Calculated properties

formula & space group & case & functional & remark & result & lab value \\
\hline
LaAuSn & F-43m & temperature: 300 & Boltzmann equation in the hybrid HSE06 & - & mean lattice thermal conductivity at 300 K by the Boltzmann equation in HSE06 3.06 W/(m K); lattice thermal conductivity in its worst direction at 300 K by the Boltzmann equation in HSE06 3.06 W/(m K); ratio of the best direction's lattice thermal conductivity to the worst's at 300 K by the Boltzmann equation in HSE06 1.00; mean width of the phonons, as a share of their frequency, in HSE06 at 300 K 1.8 %; share of the lattice thermal conductivity that is tunnelling between modes at 300 K by the Boltzmann equation in HSE06 1.62 % & - \\
barium nickelate (BaNiO3) & P6_3cm & temperature: 300 & Boltzmann equation in the hybrid HSE06 & - & mean lattice thermal conductivity at 300 K by the Boltzmann equation in HSE06 14.63 W/(m K); lattice thermal conductivity in its worst direction at 300 K by the Boltzmann equation in HSE06 2.38 W/(m K); ratio of the best direction's lattice thermal conductivity to the worst's at 300 K by the Boltzmann equation in HSE06 16.45; mean width of the phonons, as a share of their frequency, at 300 K by the Boltzmann equation in HSE06 1.40 %; share of the lattice thermal conductivity that is tunnelling between modes at 300 K by the Boltzmann equation in HSE06 5.00 % & - \\
MnV2F6 & C2/m & temperature: 300 & Boltzmann equation in the hybrid HSE06 & without scattering by spins & mean lattice thermal conductivity at 300 K by the Boltzmann equation in HSE06 9.10 W/(m K); lattice thermal conductivity in its worst direction at 300 K by the Boltzmann equation in HSE06 4.41 W/(m K); ratio of the best direction's lattice thermal conductivity to the worst's at 300 K by the Boltzmann equation in HSE06 3.51 & - \\
ZnGa2SnN4 & I-42m & temperature: 300 & Boltzmann equation in the hybrid HSE06 & - & mean lattice thermal conductivity at 300 K by the Boltzmann equation in HSE06 76.23 W/(m K); lattice thermal conductivity in its worst direction at 300 K by the Boltzmann equation in HSE06 75.99 W/(m K); ratio of the best direction's lattice thermal conductivity to the worst's at 300 K by the Boltzmann equation in HSE06 1.00; mean width of the phonons, as a share of their frequency, at 300 K by the Boltzmann equation in HSE06 0.29 %; share of the lattice thermal conductivity that is tunnelling between modes at 300 K by the Boltzmann equation in HSE06 0.14 % & - \\
Sr5Bi2O2 & P4/mmm & temperature: 300 & Boltzmann equation in the hybrid HSE06 & - & mean lattice thermal conductivity at 300 K by the Boltzmann equation in HSE06 1.97 W/(m K); lattice thermal conductivity in its worst direction at 300 K by the Boltzmann equation in HSE06 1.79 W/(m K); ratio of the best direction's lattice thermal conductivity to the worst's at 300 K by the Boltzmann equation in HSE06 1.14; mean width of the phonons, as a share of their frequency, at 300 K by the Boltzmann equation in HSE06 5.71 %; share of the lattice thermal conductivity that is tunnelling between modes at 300 K by the Boltzmann equation in HSE06 8.69 % & - \\
Si3P2 & C2/m & temperature: 300 & Boltzmann equation in the hybrid HSE06 & - & mean lattice thermal conductivity at 300 K by the Boltzmann equation in HSE06 48.50 W/(m K); lattice thermal conductivity in HSE06 at 300 K in the worst direction 29.96 W/(m K); ratio of the lattice thermal conductivity in HSE06 at 300 K in the best direction to that in the worst 2.7; mean width of the phonons, as a share of their frequency, in HSE06 at 300 K 0.3 %; share of the lattice thermal conductivity that is tunnelling between modes at 300 K by the Boltzmann equation in HSE06 0.17 % & - \\
Be4Se3S & P-43m & temperature: 300 & Boltzmann equation in the hybrid HSE06 & - & mean lattice thermal conductivity at 300 K by the Boltzmann equation in HSE06 70.01 W/(m K); lattice thermal conductivity in HSE06 at 300 K in the worst direction 70.0 W/(m K); ratio of the best direction's lattice thermal conductivity to the worst's at 300 K by the Boltzmann equation in HSE06 1.00; mean width of the phonons, as a share of their frequency, at 300 K by the Boltzmann equation in HSE06 0.20 %; share of the lattice thermal conductivity that is tunnelling between modes at 300 K by the Boltzmann equation in HSE06 0.42 % & - \\
YWB4 & Pbam & temperature: 300 & Boltzmann equation in the hybrid HSE06 & - & mean lattice thermal conductivity at 300 K by the Boltzmann equation in HSE06 48.39 W/(m K); lattice thermal conductivity in its worst direction at 300 K by the Boltzmann equation in HSE06 38.93 W/(m K); ratio of the best direction's lattice thermal conductivity to the worst's at 300 K by the Boltzmann equation in HSE06 1.62; mean width of the phonons, as a share of their frequency, at 300 K by the Boltzmann equation in HSE06 0.34 %; share of the lattice thermal conductivity that is tunnelling between modes at 300 K by the Boltzmann equation in HSE06 0.49 % & - \\
PbBiMnO4 & P2_1/c & temperature: 300 & Boltzmann equation in the hybrid HSE06 & without scattering by spins & mean lattice thermal conductivity at 300 K by the Boltzmann equation in HSE06 0.98 W/(m K); lattice thermal conductivity in its worst direction at 300 K by the Boltzmann equation in HSE06 0.63 W/(m K); ratio of the best direction's lattice thermal conductivity to the worst's at 300 K by the Boltzmann equation in HSE06 2.55 & - \\
boron nitride (BN) & P6_3mc & temperature: 300, grain: 20 & Boltzmann equation in the hybrid HSE06 & - & mean lattice thermal conductivity at 300 K by the Boltzmann equation in HSE06 85.33 W/(m K); lattice thermal conductivity in its worst direction at 300 K by the Boltzmann equation in HSE06 54.36 W/(m K); ratio of the best direction's lattice thermal conductivity to the worst's at 300 K by the Boltzmann equation in HSE06 2.71; mean width of the phonons, as a share of their frequency, at 300 K by the Boltzmann equation in HSE06 0.31 %; share of the lattice thermal conductivity that is tunnelling between modes at 300 K by the Boltzmann equation in HSE06 0.27 %; mean lattice thermal conductivity in HSE06 at 300 K in grains of 20 nm 11.7 W/(m K) & BN (zinc blende, F-43m): thermal conductivity = 7.4 W/(cm K) (300 K, highest experimentally achieved) \\
Ca2TaNbO4F2 & Pma2 & temperature: 300 & Boltzmann equation in the hybrid HSE06 & - & mean lattice thermal conductivity at 300 K by the Boltzmann equation in HSE06 10.53 W/(m K); lattice thermal conductivity in its worst direction at 300 K by the Boltzmann equation in HSE06 2.64 W/(m K); ratio of the best direction's lattice thermal conductivity to the worst's at 300 K by the Boltzmann equation in HSE06 5.73; mean width of the phonons, as a share of their frequency, at 300 K by the Boltzmann equation in HSE06 1.02 %; share of the lattice thermal conductivity that is tunnelling between modes at 300 K by the Boltzmann equation in HSE06 6.56 % & - \\
Rh2WO6 & P-31m & temperature: 300 & Boltzmann equation in the hybrid HSE06 & - & mean lattice thermal conductivity at 300 K by the Boltzmann equation in HSE06 32.97 W/(m K); lattice thermal conductivity in its worst direction at 300 K by the Boltzmann equation in HSE06 29.21 W/(m K); ratio of the best direction's lattice thermal conductivity to the worst's at 300 K by the Boltzmann equation in HSE06 1.19; mean width of the phonons, as a share of their frequency, at 300 K by the Boltzmann equation in HSE06 0.90 %; share of the lattice thermal conductivity that is tunnelling between modes at 300 K by the Boltzmann equation in HSE06 1.00 % & - \\
AgNiCoO4 & P2/m & temperature: 300 & Boltzmann equation in the hybrid HSE06 & - & mean lattice thermal conductivity at 300 K by the Boltzmann equation in HSE06 53.96 W/(m K); lattice thermal conductivity in HSE06 at 300 K in the worst direction 20.84 W/(m K); ratio of the lattice thermal conductivity in HSE06 at 300 K in the best direction to that in the worst 3.6; mean width of the phonons, as a share of their frequency, in HSE06 at 300 K 1.4 %; share of the lattice thermal conductivity that is tunnelling between modes at 300 K by the Boltzmann equation in HSE06 0.00 % & - \\
Li2BaGa2O2N2 & P4_2/m & temperature: 300 & Boltzmann equation in the hybrid HSE06 & - & mean lattice thermal conductivity at 300 K by the Boltzmann equation in HSE06 5.00 W/(m K); lattice thermal conductivity in HSE06 at 300 K in the worst direction 3.02 W/(m K); ratio of the lattice thermal conductivity in HSE06 at 300 K in the best direction to that in the worst 3; mean width of the phonons, as a share of their frequency, in HSE06 at 300 K 1.8 %; share of the lattice thermal conductivity that is tunnelling between modes at 300 K by the Boltzmann equation in HSE06 6.00 % & - \\
molybdenum(III) oxide (Mo2O3) & Pbcn & temperature: 300 & Boltzmann equation in the hybrid HSE06 & without scattering by spins & mean lattice thermal conductivity at 300 K by the Boltzmann equation in HSE06 11.12 W/(m K); lattice thermal conductivity in its worst direction at 300 K by the Boltzmann equation in HSE06 10.70 W/(m K); ratio of the best direction's lattice thermal conductivity to the worst's at 300 K by the Boltzmann equation in HSE06 1.11 & - \\
CsRb5BaSi8O20 & Pm & temperature: 300 & Boltzmann equation in the hybrid HSE06 & - & mean lattice thermal conductivity at 300 K by the Boltzmann equation in HSE06 0.47 W/(m K); lattice thermal conductivity in its worst direction at 300 K by the Boltzmann equation in HSE06 0.43 W/(m K); ratio of the best direction's lattice thermal conductivity to the worst's at 300 K by the Boltzmann equation in HSE06 1.21; mean width of the phonons, as a share of their frequency, at 300 K by the Boltzmann equation in HSE06 7.80 %; share of the lattice thermal conductivity that is tunnelling between modes at 300 K by the Boltzmann equation in HSE06 64.00 % & - \\
CoAuO2 & R-3m & temperature: 300 & Boltzmann equation in the hybrid HSE06 & - & mean lattice thermal conductivity at 300 K by the Boltzmann equation in HSE06 74.29 W/(m K); lattice thermal conductivity in its worst direction at 300 K by the Boltzmann equation in HSE06 48.21 W/(m K); ratio of the best direction's lattice thermal conductivity to the worst's at 300 K by the Boltzmann equation in HSE06 1.81; mean width of the phonons, as a share of their frequency, at 300 K by the Boltzmann equation in HSE06 0.46 %; share of the lattice thermal conductivity that is tunnelling between modes at 300 K by the Boltzmann equation in HSE06 0.11 % & - \\
sinoite (disilicon dinitride oxide) & - & temperature: 300 & Boltzmann equation in the hybrid HSE06 & - & mean lattice thermal conductivity at 300 K by the Boltzmann equation in HSE06 89.21 W/(m K); lattice thermal conductivity in HSE06 at 300 K in the worst direction 73.0 W/(m K); ratio of the best direction's lattice thermal conductivity to the worst's at 300 K by the Boltzmann equation in HSE06 1.36; mean width of the phonons, as a share of their frequency, at 300 K by the Boltzmann equation in HSE06 0.36 %; share of the lattice thermal conductivity that is tunnelling between modes at 300 K by the Boltzmann equation in HSE06 0.25 % & - \\
aluminum orthoborate (AlBO3) & Cmcm & temperature: 300 & Boltzmann equation in the hybrid HSE06 & - & mean lattice thermal conductivity at 300 K by the Boltzmann equation in HSE06 33.30 W/(m K); lattice thermal conductivity in its worst direction at 300 K by the Boltzmann equation in HSE06 25.48 W/(m K); ratio of the best direction's lattice thermal conductivity to the worst's at 300 K by the Boltzmann equation in HSE06 1.84; mean width of the phonons, as a share of their frequency, at 300 K by the Boltzmann equation in HSE06 0.82 %; share of the lattice thermal conductivity that is tunnelling between modes at 300 K by the Boltzmann equation in HSE06 0.89 % & - \\
InV3O9 & P21/m & temperature: 300 & Boltzmann equation in the hybrid HSE06 & - & mean lattice thermal conductivity at 300 K by the Boltzmann equation in HSE06 4.52 W/(m K); lattice thermal conductivity in HSE06 at 300 K in the worst direction 2.99 W/(m K); ratio of the lattice thermal conductivity in HSE06 at 300 K in the best direction to that in the worst 2.5; mean width of the phonons, as a share of their frequency, in HSE06 at 300 K 2.5 %; share of the lattice thermal conductivity that is tunnelling between modes at 300 K by the Boltzmann equation in HSE06 12.42 % & - \\
rock-salt magnesium oxide & - & temperature: 300 & Boltzmann equation in the hybrid HSE06 & - & mean lattice thermal conductivity at 300 K by the Boltzmann equation in HSE06 54.30 W/(m K); lattice thermal conductivity in HSE06 at 300 K in the worst direction 54.3 W/(m K); ratio of the best direction's lattice thermal conductivity to the worst's at 300 K by the Boltzmann equation in HSE06 1.00; mean width of the phonons, as a share of their frequency, at 300 K by the Boltzmann equation in HSE06 0.80 %; share of the lattice thermal conductivity that is tunnelling between modes at 300 K by the Boltzmann equation in HSE06 0.43 % & thermal conductivity = 42 W/(m K) (298 K) \\
NaCaTmS3 & Imm2 & temperature: 300 & Boltzmann equation in the hybrid HSE06 & - & mean lattice thermal conductivity at 300 K by the Boltzmann equation in HSE06 5.26 W/(m K); lattice thermal conductivity in its worst direction at 300 K by the Boltzmann equation in HSE06 3.21 W/(m K); ratio of the best direction's lattice thermal conductivity to the worst's at 300 K by the Boltzmann equation in HSE06 2.18; mean width of the phonons, as a share of their frequency, at 300 K by the Boltzmann equation in HSE06 2.01 %; share of the lattice thermal conductivity that is tunnelling between modes at 300 K by the Boltzmann equation in HSE06 3.14 % & - \\
Mg6Ni3Mn2O12 & C2 & temperature: 300 & Boltzmann equation in the hybrid HSE06 & without scattering by spins & mean lattice thermal conductivity at 300 K by the Boltzmann equation in HSE06 9.56 W/(m K); lattice thermal conductivity in its worst direction at 300 K by the Boltzmann equation in HSE06 9.15 W/(m K); ratio of the best direction's lattice thermal conductivity to the worst's at 300 K by the Boltzmann equation in HSE06 1.11 & - \\
Cs2MoSiN4 & F-43m & temperature: 300 & Boltzmann equation in the hybrid HSE06 & - & mean lattice thermal conductivity at 300 K by the Boltzmann equation in HSE06 7.17 W/(m K); lattice thermal conductivity in its worst direction at 300 K by the Boltzmann equation in HSE06 7.17 W/(m K); ratio of the best direction's lattice thermal conductivity to the worst's at 300 K by the Boltzmann equation in HSE06 1.00; mean width of the phonons, as a share of their frequency, at 300 K by the Boltzmann equation in HSE06 1.71 % & - \\